Computed values

## Ge [P63/mmc, No. 194], P substituting for Ge at the I3-type (T2) stacking fault on the (0001) plane, net charge +1 e
r2SCAN (VASP) results
phosphorus Bader net charge at the nearest site to the fault plane: -0.6 e
d_min(P–Ge) at the site closest to the fault plane: 2.423 Å
off-site shift Δr(P) at the site closest to the fault: 0.01 Å
Bader charge of P far from the fault: -0.6 e
shortest P–Ge bond length far from the fault: 2.422 Å
off-center displacement of P far from the fault: 0.00 Å

## bare, unpassivated (110) RuAl, P atom (bonded to 3 H, and to Ru of the surface) of intact adsorbed PH3, adsorbed at an areal density of 1.00/nm²
r2SCAN on r2SCAN+rVV10 geometries results
remark: at best metastable, as a reacted form is lower
P Bader charge (ground state): 1.57 e
net Bader charge of the core-ionized phosphorus atom, core-hole charge included: 0.24 e
Bader electron gain ΔN of the adsorbate in response to core ionization (overestimates the transferred charge): 0.77